Computed values

larnite (Ca<sub>2</sub>O<sub>4</sub>Si), oxygen-site nitrogen (NO), site 4e at 0.33 0.75 0.31; r2SCAN with HSE06 band edges; unpaired-electron count n<sub>unp</sub> at a net charge of +2: 1; unpaired-electron count n<sub>unp</sub> at a net charge of +1: 0.00; unpaired-electron count n<sub>unp</sub> at a net charge of 0: 1; unpaired-electron count n<sub>unp</sub> at a net charge of -1: 0.00